Calculations on the reaction SiH2Cl2 → SiH2Cl* + Cl* (dissociative adsorption) on amorphous InGaZnO₄ with no terminating surface groups (computational cell spanning 1.16 nm^2) with rev-vdW-DF2//r2SCAN+rVV10 (remark: not checked against measurements; one patch of a glass that a learned potential made) yield a product energy relative to the isolated reactants of -2.28 eV and a reaction energy (from the separated reactants to the product, at the best site found) of -2.56 eV.
Calculations on RhCl(CO)₂* + Al* → Rh(CO)₂* + AlCl* on the Al/Rh-terminated RhAl(110) surface with optB88-vdW//rev-vdW-DF2 (remark: this method puts whole depositions too far uphill) yield a reaction energy at infinite separation of the adsorbed species of -1.55 eV.
With r2SCAN+rVV10, we obtain for the reaction Mo(NtBu)2(NMe2)2 → Mo(NtBu)(NMe2)2* + NtBu* (Mo(NtBu)2(NMe2)2 = bis(tert-butylimido)bis(dimethylamido)molybdenum) at a full inhibitor layer of acetic acid (bound by AcOH → C2H3O* + O* + ½ H2; 3.9 per nm²) on bare Mo(110) (1.54 nm² cell) (remark: not checked against measurements; the inhibitors move aside, over an unknown barrier) an E(adsorbed products) − E(separated reactants) of -0.96 eV.
Calculations on the reaction Mo(NH3)F6* → MoF6* + NH3* on Mo/N-terminated β-Mo2N(001) with optB88-vdW//rev-vdW-DF2 (remark: this method puts whole depositions too far uphill; the program warned about an electronic state) yield a reaction energy at infinite separation of the adsorbed species of 0.02 eV.
Calculations on the reaction Hf(MeCp)2Me(OMe) → C14H19HfO* + H* (by C-H scission; Hf(MeCp)2Me(OMe) = methoxo(methyl)bis(methylcyclopentadienyl)hafnium) at a full inhibitor layer of 3-hexyne (bound by hexyne → C6H9* + ½ H2; 3.4 per nm²), less one molecule per cell, on clean W(110) surface (1.48 nm² periodic slab model) with rev-vdW-DF2//r2SCAN+rVV10 (remark: not checked against measurements) yield an E(adsorbed products) − E(separated reactants) of -0.64 eV.
Calculations on the reaction Ni(CH2CHCH2)(Cp)* → Ni(CH2CHCH2)* + (Cp)* on Si-terminated NiSi2(111) with RPBE//rev-vdW-DF2 (remark: this method puts whole depositions too far uphill) yield a reaction energy at infinite separation of the adsorbed species of -1.20 eV.
Calculations on the surface reaction cyclo[C(CHCH)CHCHCHCH](ads) → cyclo[C(CHC)CHCHCHCH](ads) + H(ads) on Co(0001) with optB88-vdW//rev-vdW-DF2 (remark: not checked against measurements) yield a reaction energy at infinite separation of the adsorbed species of -0.02 eV.
With RPBE//rev-vdW-DF2, we obtain for the transfer of one acetylacetonate ligand from adsorbed Rh(acac)3 to the Rh(211) surface to leave adsorbed Rh(acac)2 (acac: acetylacetonate) (remark: this method puts whole depositions too far uphill) a reaction energy at infinite separation of the adsorbed species of -1.22 eV.
With RPBE//r2SCAN+rVV10, we obtain for the etch step (*Si)2(*SiCl)SiCl + Br2(g) → (*Si)2SiBrCl + *SiBrCl (Br2 breaking the Si-Si dimer bond) on Si(100)-(2×1), with one Cl on each dimer atom (1.18 nm² cell) (remark: not checked against measurements; a ligand bridges two atoms, which the equation doesn't show) a ΔE (separated reactants → product) of 1.04 eV.
With HSE06-D3(BJ)//r2SCAN+rVV10, we obtain for the reaction Mo(CO)6 → Mo(CO)5* + CO on amorphous Ta₂O₅ with 4.7 OH per 100 Å² of surface (1.27 nm² periodic slab model) (remark: not checked against measurements; one patch of a glass that a learned potential made; the slab has a lower form) an E(adsorbed products) − E(separated reactants) of -0.45 eV, an overall reaction energy, separated reactants to separated products of -0.10 eV and a ΔE_des (gaseous product) of 0.35 eV.
With RPBE//rev-vdW-DF2, we obtain for the elementary step CH₃C(CH₂)CCH* → CH₂C(CH₂)CCH* + H* on the Ru/Si-terminated (110) surface of RuSi in the CsCl structure type (remark: not checked against measurements) a reaction energy at infinite separation of the adsorbed species of 0.88 eV.
With optB88-vdW//rev-vdW-DF2, we obtain for the reaction ZrCl2* + H* → ZrCl* + HCl* on Si-terminated ZrSi2(021) (axes c < a < b) (remark: this method puts whole depositions too far uphill) a reaction energy at infinite separation of the adsorbed species of 2.07 eV.
With RPBE//rev-vdW-DF2, we obtain for the reaction TiHNF* → TiNF* + H* on N/Ti-terminated TiN(100) (remark: this method puts whole depositions too far uphill) a reaction energy at infinite separation of the adsorbed species of 1.19 eV.
Calculations on the reaction Si-O + H2O → Si-OH + H-O of one molecule with one Si-O bond in a-SiO₂ (local geometry of one site selected for a low transition state: Si–O 1.63 Å, Si–O–Si 117°, 4 O nearest neighbours at the attacked Si, 2 Si at the leaving O) with PBE0-D3(BJ) on r2SCAN+rVV10 geometries (remark: the same calculation in r2SCAN+rVV10 missed its lab check on reaction energies; a learned potential made the glass; the attacked bond doesn't fully break) yield a reaction energy relative to the gas-phase molecule and the pristine glass (negative = exothermic) of -0.11 eV.
With optB88-vdW//rev-vdW-DF2, we obtain for the reaction Al(acac)Cl* → AlCl* + acac* on Al-terminated θ-CuAl2(001) (acac: acetylacetonate) (remark: this method puts whole depositions too far uphill; the surface itself rearranges) a reaction energy at infinite separation of the adsorbed species of 0.70 eV.
With rev-vdW-DF2//r2SCAN+rVV10, we obtain for the reaction Ru(CO)3(tmm·H)* + H2 → Ru(CO)2(tmm·H)(H2)* + CO on β-Si3N4(0001) with 6.0 OH and 6.0 NH per nm², carrying the product of O-H* + Ru(tmm)(CO)3 → O-Ru(CO)3(tmm·H)* (1.50 nm² periodic slab model) (remark: not checked against measurements; the slab has a lower form) an E(adsorbed products) − E(separated reactants) of 0.76 eV, an overall reaction energy, separated reactants to separated products of 0.88 eV and a ΔE_des (gaseous product) of 0.13 eV.
Calculations on CH₃CH(C)NCHCNCCH* dissociation into CH₃CH(C)NCHCNC* and CH* on Ni(111) with rev-vdW-DF2 (remark: not checked against measurements) yield a reaction energy at infinite separation of the adsorbed species of -0.23 eV.
Calculations on dissociation of adsorbed C₂H₅ into CH₃CH* and H* on Al-terminated Al₃Ta(110) with r2SCAN+rVV10//rev-vdW-DF2 (remark: not checked against measurements) yield a reaction energy at infinite separation of the adsorbed species of 0.66 eV.
Calculations on ScI(ads) → Sc(ads) + I(ads) on mixed Al/Sc-terminated Al₃Sc(111) with optB88-vdW//rev-vdW-DF2 (remark: this method puts whole depositions too far uphill) yield a reaction energy at infinite separation of the adsorbed species of 0.87 eV.
Calculations on the reaction SiH2* → SiH* + H* (decomposition of an adsorbed fragment; the group's H moves to a surface Ge atom that is two bonds from its site) bridging the two atoms of one dimer (Ge and Sn) on otherwise clean germanium (001)-(2×1) surface (2.56 nm² simulation cell) with RPBE//r2SCAN+rVV10 (remark: not checked against measurements; the surface rearranged as it relaxed) yield an energy of reaction of 0.53 eV.
Calculations on the etch step *IrBr + *Br → IrBr2(g) (the Ir is an adatom, and takes Br from the terrace) on Ir(111) with 3.9 Br per nm² on its terrace (1.02 nm² cell) with RPBE//r2SCAN+rVV10 (remark: not checked against measurements; its electronic state is in doubt; the open-shell product is less sure) yield a reaction energy to the separated products of 2.96 eV and an energy to desorb the gaseous product of 3.13 eV.
With rev-vdW-DF2, we obtain for the reaction Al(C2H5)3* + Ti(N(CH3)2)2Cl2* → Al(C2H5)3Cl* + Ti(N(CH3)2)2Cl* on Al-terminated γ-TiAl(110) (remark: this method puts whole depositions too far uphill) a reaction energy at infinite separation of the adsorbed species of 0.28 eV.
Calculations on the reaction Ta((CH3)3CN)(N(CH3)2)(NH2)* → Ta((CH3)3CN)(NH2)* + N(CH3)2* on N-terminated ε-TaN(10-11) with RPBE//rev-vdW-DF2 (remark: this method puts whole depositions too far uphill) yield a reaction energy at infinite separation of the adsorbed species of -0.18 eV.
With rev-vdW-DF2, we obtain for the elementary step *CH₃C(O)₂CHC(CH₃)O → *acac + *O over Ru(101̄5) (acac: acetylacetonate) (remark: not checked against measurements) a reaction energy at infinite separation of the adsorbed species of -0.90 eV.
Calculations on the reaction CH3NH2* → CH3* + NH2* on Al/Ni-terminated NiAl(110) with rev-vdW-DF2 (remark: not checked against measurements) yield a reaction energy at infinite separation of the adsorbed species of 0.37 eV.
Calculations on MoCl₅* + SiI₃* -> MoCl₄* + SiClI₃* on Si-terminated Mo₃Si (110) with optB88-vdW//rev-vdW-DF2 (remark: this method puts whole depositions too far uphill) yield a reaction energy at infinite separation of the adsorbed species of -0.22 eV.
With r2SCAN+rVV10, we obtain for the reaction Si-O + H2 → Si-H + H-O of one molecule with one Si-O bond in P-doped silica glass (PSG, atomic P/Si = 1/8, Si₃₂P₄O₇₄ supercell) (min. found across such bonds) (remark: this method missed its lab check on reaction energies; the glass is a bond-switching model) a reaction energy relative to the gas-phase molecule and the pristine glass (negative = exothermic) of 0.51 eV.
With rev-vdW-DF2, we obtain for the surface reaction SiF₃N(CH₃)₂_ads → SiF₂N(CH₃)₂_ads + F_ads on tetragonal MoSi₂(110) terminated by both Mo and Si atoms (remark: not checked against measurements) a reaction energy at infinite separation of the adsorbed species of -0.53 eV.
Calculations on the reaction C4H10O3P* + H* → BuPO3H2 at a full inhibitor layer of butylphosphonic acid (bound by BuPO3H2 + OH* → PC4H10O3* + H2O; 3.3 per nm²) on amorphous HfO₂ with 6.7 OH per 100 Å² of surface (1.19 nm² periodic slab model) with HSE06-D3(BJ)//r2SCAN+rVV10 (remark: r2SCAN+rVV10 missed its lab check on layers' densities and losses; one patch of a glass that a learned potential made; other bonds change too) yield a ΔE_rxn (adsorbed products) of 0.80 eV, a reaction energy to the separated products of 4.00 eV and a ΔE_des (gaseous product) of 3.20 eV.
With r2SCAN+rVV10//rev-vdW-DF2, we obtain for the reaction CuCl* + Zn* → ZnCl* + Cu* on Cu(111) (remark: this method puts whole depositions too far uphill) a reaction energy at infinite separation of the adsorbed species of -0.07 eV.
With optB88-vdW//rev-vdW-DF2, we obtain for the fragmentation of adsorbed RuCl(CO)₃ into RuCl(CO)₂ and CO adspecies on Al-terminated RuAl(100) (remark: this method puts whole depositions too far uphill) a reaction energy at infinite separation of the adsorbed species of -0.11 eV.
Calculations on the reaction [C4H9S]* + HfCl4 → Cl* + [C4H9S]HfCl3 at a full inhibitor layer of butanethiol (bound by BuSH + OH* → C4H9S* + H2O; 2.7 per nm²) on amorphous TiO₂ with 4.1 OH per 100 Å² of surface (1.46 nm² periodic slab model) with ωB97M-V//r2SCAN+rVV10 (remark: not checked against measurements; in the adsorbed product the ligand only bridges to the surface; one patch of a glass that a learned potential made) yield an E(adsorbed products) − E(separated reactants) of -1.45 eV.